Computed values

Formula & Symmetry & Case & Method & Remark & Result \\
\hline
Sc$_2$Se$_2$Te & Immm & - & PBEsol & - & harmonic mean of the directional hole effective masses 0.212 m₀; Voigt–Reuss–Hill shear modulus 30.00 GPa; Hill-averaged Young's modulus 73.73 GPa; Voigt-Reuss-Hill Poisson ratio ν$_{VRH}$ 0.229; polycrystalline P-wave velocity 4.202 km s⁻¹ \\
Al$_4$As$_3$Bi & P$\bar{4}$3m & same cell size and shape as Ga$_4$As$_3$Bi & HSE06 & - & computed band-gap energy 0.99 eV \\
Ga5N2P2As & Imm2 & - & LDA & - & effective mass of electrons 0.07 m₀ \\
W$_3$MoS$_4$Te$_4$ & P3m1 & -3% equibiaxial strain in (0001) & r2SCAN+D3(BJ) & - & atomic volume 20.4 Å³/atom \\
HfZrSc$_2$Ga$_4$Sb$_4$ & I4mm & - & rSCAN & - & electronic density of states near the Fermi level (within about 0.4 eV) 0.479 states/eV per atom \\
SrMg$_2$Lu & P4/mmm & - & PBEsol & - & electronic density of states near the Fermi level (within about 0.2 eV) 1.073 states/eV per atom; Voigt–Reuss–Hill shear modulus 14.70 GPa; Hill-averaged Young's modulus 38.02 GPa; elastic constant C$_{11}$ 36.73 GPa; elastic constant C$_{12}$ 29.49 GPa; elastic constant C$_{13}$ 25.85 GPa \\
PbHgSeTe & P-6m2 & on the lattice of SnHgSeTe & r2SCAN & - & electronic density of states near the Fermi level (within about 0.2 eV) 0.176 states/eV per atom \\
Pb$_3$Ge$_5$ & Amm2 & +1.5% equibiaxial strain in (010) & r2SCAN & - & electronic density of states near the Fermi level (within about 0.2 eV) 0.196 states/eV per atom; strain energy E$_s$ 3.460 meV/atom; avg. in-plane stress (+ = tension) 1.083 GPa \\
C5As4 & R3c & - & r2SCAN & - & computed band-gap energy 2.17 eV \\
ScZr3N4 & Pm-3m & - & HISS & - & electronic density of states near the Fermi level (within about 0.2 eV) 0.199 states/eV per atom \\
Co$_2$Si & P$\bar{6}$2m & - & PBEsol+DMFT & - & highest long-lived on-site d-electron moment in the paramagnetic (PM) phase 0.399 μB; largest equal-time local magnetic moment of any d shell 1.449 μB; quasiparticle mass enhancement factor m*/m$_b$ 1.745 \\
NbAg & P4/nmm & - & vdW-DF & - & electronic density of states near the Fermi level (within about 0.2 eV) 0.748 states/eV per atom \\
Ge3Si7 & R3m & +1.5% biaxial strain in the (0001) plane, other dimensions held & PBEsol & - & strain energy E$_s$ 6.217 meV/atom; avg. in-plane stress (+ = tension) 3.092 GPa \\
CoZnSn$_2$O$_6$ & R3 & - & PBEsol & - & elastic constant C$_{13}$ 108.0 GPa; elastic constant C$_{33}$ 213.6 GPa; elastic constant C$_{44}$ 34.73 GPa; largest local magnetic moment (spin contribution) 2.526 μB; Voigt-Reuss-Hill Poisson ratio ν$_{VRH}$ 0.371; polycrystalline P-wave velocity 5.865 km s⁻¹ \\
HfVN2 & Pmmn & - & PBEsol & not the ground state; doubtful & atomic volume 10.0 Å³/atom \\
scheelite-type ErVO$_4$ & - & - & r2SCAN & - & enthalpy of formation -3.30 eV per atom \\
RbCaH2F & P4/mmm & - & HSE06 & - & computed minimum direct band gap 4.244 eV \\
BaCa$_2$P$_2$ & P$\bar{3}$m1 & +1.5% axial strain in the [11$\bar{2}$0] direction & LDA & - & strain energy E$_s$ 1.061 meV/atom; σ$_{uniaxial}$ (tensile > 0) 0.821 GPa \\
NaPVO$_4$ & I$\bar{4}$ & - & r2SCAN & without LO-TO splitting & highest-frequency Γ mode without LO–TO splitting 1002 cm^-1 \\
Cd3Mg2SeTe4 & I-4m2 & at 2 GPa & PET-OMAD-S (machine-learned potential) & - & atomic volume 30.9 Å³/atom \\
VRuCo$_2$ & P4/mmm & - & HSE06 & - & lowest optical phonon frequency at Γ (imaginary shown as negative) 183.4 cm^-1 \\
BaSr$_3$SbBr$_5$ & Imm2 & (010) plane strained biaxially by -2.4%, remaining dimensions unchanged & PET-OMat-S (machine-learned potential) & - & strain energy E$_s$ 7.960 meV/atom; avg. in-plane stress (+ = tension) -1.456 GPa \\
Na3Ag2AuF6 & C2/m & +1.6% biaxial strain in the (001) plane & PBEsol & - & lowest optical phonon frequency at Γ (imaginary shown as negative) 17.63 cm^-1; mean clamped-ion dielectric constant 3.409; polarization-averaged long-wavelength refractive index 1.846 \\
Zr2ScPt3Pd3In3 & Imm2 & - & r2SCAN & doubtful: the cell and its end members may not have kept one structure & alloy formation enthalpy from the F$\bar{4}$3m parent compounds ScPtPdIn and ZrPtPdIn 0.037 meV/atom \\